crystal & symmetry & functional & result \\
\hline
MgFeGa & Pmma & r²SCAN & largest atom-resolved magnetic moment 2.60 μB; magnetisation μ0M 0.00 T; magnitude of the spin polarization at the Fermi level 0.00 %; energy change from FM to the most stable non-FM ordering -83 meV per magnetic atom \\
ScW₂Ge & I4₁/amd, no. 141 & r²SCAN & calculated density 11.64 g/cm3; energy relative to competing phases 205 meV atom⁻¹; cohesive energy Ec 6.20 eV/atom; electronic DOS g(EF) 0.54 per eV per atom \\
ScTiOsO6 & P312 & DFT-LDA & GBT spin-spiral twist rate 559 ° per nm \\
Ba₂ZnMoO₆ & R3̄m, no. 166 & r²SCAN & net spin moment 0.0 μB/atom \\